{"formula": "Y₆Se₂S₃", "sg": "R-3m", "xc": "r2SCAN", "remark": "metallic, and in good metals electrons carry most of the heat", "Pugh ratio (K/G)": 2.00, "longitudinal speed of sound [km/s]": 5.16, "S-wave velocity VS [km/s]": 2.83, "average elastic wave velocity vm [km/s]": 3.15, "Debye temperature θD [K]": 327, "κph,min [W/m·K]": 0.73}
{"formula": "Ca₂Ni₃Ge", "sg": "R-3m", "xc": "r2SCAN", "mean atomic volume [Å^3/atom]": 16}
{"formula": "Ti₃MoC₄", "sg": "R-3m", "xc": "r2SCAN", "bulk modulus [GPa]": 286}
{"formula": "La2NiSiN", "sg": "P21/m", "xc": "r2SCAN", "La 5d electron count per atom (filled states)": 1.8, "centre of gravity of the occupied La 5d states with respect to the Fermi energy [eV]": -2.21, "La 4f electron count per atom (filled states)": 0.2, "centre of gravity of the occupied La 4f states with respect to the Fermi energy [eV]": -1.77, "Ni 3d electron count per atom (filled states)": 8.7, "centre of gravity of the occupied Ni 3d states with respect to the Fermi energy [eV]": -1.97}
{"formula": "SrMgAuGe2", "sg": "I-4m2", "xc": "r2SCAN", "E_form [eV/atom]": -0.6}
{"formula": "ferroelectric strontium bismuth niobate", "xc": "r2SCAN", "Pugh ratio (K/G)": 1.32, "longitudinal speed of sound [km/s]": 4.51, "S-wave velocity VS [km/s]": 2.77, "average elastic wave velocity vm [km/s]": 3.05, "Debye temperature θD [K]": 378, "κph,min [W/m·K]": 0.97}
{"formula": "Ti₂NbMo₃", "sg": "Cmmm", "xc": "r2SCAN", "ε′(633 nm)": -2.5, "imaginary part of the dielectric function at 633 nm": 18}
{"formula": "InGaAl₂S₆", "sg": "C2/c", "xc": "r2SCAN", "Pugh ratio (K/G)": 1.77, "longitudinal speed of sound [km/s]": 3.91, "S-wave velocity VS [km/s]": 2.22, "average elastic wave velocity vm [km/s]": 2.47, "Debye temperature θD [K]": 258, "κph,min [W/m·K]": 0.57}
{"formula": "Na₂CaMoF₈", "sg": "Pmmm", "xc": "r2SCAN+U", "NV (300 K) [per cm³]": 2.5e+20, "energy separation to the next valence band of the same spin [eV]": 0.16, "energy offset to the valence-band maximum of the other spin channel [eV]": 0.60}
{"formula": "(NO₂)BF₄", "sg": "P2₁/c", "xc": "r2SCAN+rVV10 shifted to the HSE06 gap", "threshold energy for direct absorption of 1 per micrometer [eV]": 5.95, "calculated absorption onset relative to the band gap [eV]": 0.01, "threshold energy for direct absorption of 10 per micrometer [eV]": 6.10, "α at 589 nm (direct transitions only) [per μm]": 0.00, "η_max of an ideal 0.5 μm thick solar cell (direct transitions only) [%]": 0.0}
{"formula": "Nb₃Ni", "sg": "Cmmm", "xc": "r2SCAN", "width of the energy range where the principal components of Re ε differ in sign [eV]": 0.00, "⟨ε2^inter⟩ (800–2500 nm)": 62}
{"formula": "Mg₄Au₃Sn", "sg": "R-3m", "xc": "r2SCAN", "Im ε_inter at ħω = 3 eV": 4.3, "Im ε_inter at ħω = 5 eV": 3.4}
{"formula": "K2CuP4O12", "sg": "Cc", "xc": "r2SCAN", "energy separation to the next valence band of the same spin [eV]": 0.00, "energy offset to the valence-band maximum of the other spin channel [eV]": 0.46}
{"formula": "Cs₂Er₂NpS₆", "sg": "C2/m", "xc": "r2SCAN+rVV10", "remark": "4f levels left out", "calculated min. direct gap [eV]": 1.52, "calculated band gap with SOC [eV]": 1.32}
{"formula": "C₁₈H₂₆CuN₄O₈S₂", "sg": "P-1", "xc": "r2SCAN+rVV10", "⟨V_Bader⟩(N) [Å3]": 12.0, "⟨V_Bader⟩(H) [Å3]": 5.5, "⟨V_Bader⟩(Cu) [Å3]": 9.9, "⟨V_Bader⟩(C) [Å3]": 9.5, "⟨V_Bader⟩(O) [Å3]": 16.8, "⟨V_Bader⟩(S) [Å3]": 5.1}
{"formula": "Ca₄AsNSe", "sg": "I4mm", "xc": "r2SCAN shifted to the HSE06 gap", "calculated absorption onset relative to the band gap [eV]": 0.34, "threshold energy for direct absorption of 10 per micrometer [eV]": 3.01, "α at 589 nm (direct transitions only) [per μm]": 0.47, "η_max of an ideal 0.5 μm thick solar cell (direct transitions only) [%]": 15.0}